When Co7Ni2Cu (No. 156) (ε_[0001] = -3.6%, uniaxial) is calculated with r²SCAN, the DOS within ~0.2 eV of EF is 0.678 states/eV per atom, the spin polarization near the Fermi level is -61.40 %, the largest on-site spin moment is 1.847 Bohr magnetons, the ΔE vs. the undeformed cell is 16.02 meV/atom and the uniaxial tensile stress (negative in compression) is -13.07 GPa. When TiTaO4 (I-4m2) (+0.8% biaxial strain in the (001) plane) is calculated with GGA-PBEsol, the DOS within ~0.2 eV of EF is 0.630 states/eV per atom, the spin polarization near the Fermi level is 72.28 %, the largest on-site spin moment is 0.545 Bohr magnetons, the ΔE vs. the undeformed cell is 1.372 meV/atom and the avg. in-plane stress (+ = tension) is 2.530 GPa. When NiSbSe4 (C2/m) is calculated with MS-B86bl, the DOS within ~0.2 eV of EF is 0.605 states/eV per atom. When bismuth monotelluride (No. 225) (+0.75% isotropic strain within the (001) plane) is calculated with GGA-PBEsol, the DOS within ~0.2 eV of EF is 0.772 states/eV per atom, the average band velocity magnitude at EF is 11.97 10⁵ m/s, the ΔE vs. the undeformed cell is 1.536 meV/atom and the avg. in-plane stress (+ = tension) is 1.034 GPa.